Calculated properties

Hf1 O8 Zr3 in I-42m, No. 121 was studied in GGA-PBEsol, where its computed band-gap energy equals 4.09 eV.
Within GGA-PBEsol, the (110) face of thortveitite (Sc2Si2O7) in C2/m, No. 12 (10.2-Å-thick slab) is found to have an E_surf of 0.96 J m-2.
B4 Co1 Mn1(110) in Pmm2, No. 25 (7.1-Å-thick slab) was studied in r²SCAN, where its density of electronic states g(E) within roughly 0.2 eV on either side of the Fermi level equals 0.369 states/eV per atom.
Within PBEsol0, a Ba-for-Pb substitution in tetragonal PbTiO3 in P4mm, No. 99 (1/6 substitution) is found to have a computed largest spacing between adjacent energy levels near the Fermi level of 3.700 eV and a computed gap between the highest occupied and lowest unoccupied levels of 3.700 eV.
Nb1 O4 Sc1(001) in I41/a, No. 88 (10.6-Å-thick slab) was studied in MACE-MPA-0 (machine-learned potential), where its E_surf equals 0.42 J m-2.
Within r²SCAN, GeSc2Se2Te2 in Imm2 is found to have a lattice parameter a of 5.687 Å, a b of 5.750 Å and a lattice constant c of 11.38 Å.
Within PET-MAD-S 1.6 (machine-learned potential), a Sb-for-Te substitution in Hf2 S1 Se2 Te1 in P3m1, No. 156 (1/4 substitution) (remark: doubtful: it includes the strain energy of another functional's geometry) is found to have an energy of substitution of 1.53 eV.
Mo1 W4(0001) in R-3m, No. 166 (4.5-Å-thick slab) was studied in AM05 (remark: doubtful: it includes the strain energy of another functional's geometry), where its E_surf equals 4.09 J m-2.